Calculated properties

r2SCAN+rVV10 gives Ge on Sb's site in orthorhombic Sb2Se3 (Pnma) (on the 4c site with 6 Se neighbours at a mean 2.95 Å) a nearest-neighbour Ge–Se distance, charge state +3 of 2.33 Å and a Ge dopant offset from the lattice site at q = +3 of 0.94 Å.